First-principles data

Within r2SCAN+rVV10, Sr8As5Br (I-4) is found to have an electron effective mass m* of 0.34 mₑ. C14H15FeNO2 (P21) was studied in r2SCAN+rVV10, where its electron effective mass m* equals 7.80 mₑ. Within r2SCAN+rVV10, Pr2USe5 (Pnma) is found to have an electron effective mass m* of 1.40 mₑ. CsK2PuO5 (Immm) was studied in r²SCAN, where its electron effective mass m* equals 5.40 mₑ. Li2MnUCl8 (P2/m) was studied in r2SCAN+U+rVV10, where its electron effective mass m* equals 18.00 mₑ. Mn4B2S6O25 (P-3) was studied in r2SCAN+U, where its electron effective mass m* equals 39.00 mₑ. Ca2RhF8 (C2/m) was studied in r²SCAN, where its electron effective mass m* equals 11.00 mₑ. Ga2I3 (P21/c) was studied in r2SCAN+rVV10, where its electron effective mass m* equals 2.50 mₑ.